First-principles data

The point defect Pt_Ga in InGaZnO4 (P2/m) (Ga and Zn ordered in rows, charge +1, atom: Ga with 5 O at 1.89 to 2.19 Å, 3.2 Å from the defect) was studied in HSE06 ΔSCF on r2SCAN geometries (remark: such values missed their lab check, which had only other elements), where its core-level Ga 2p binding-energy shift (relative to the perfect crystal) equals 0.67 eV.